DFT results

rhombohedral LiSr4Tl3 (No. 166) by DFT (r2SCAN) -> density of states at the Fermi energy including spin-orbit interaction 0.60 per eV per atom
orthorhombic LaInSnGe (No. 47) by DFT (r2SCAN) -> average QTAIM charge of La 1.33 e, average QTAIM charge of In -0.13 e, average QTAIM charge of Sn -0.46 e, average QTAIM charge of Ge -0.74 e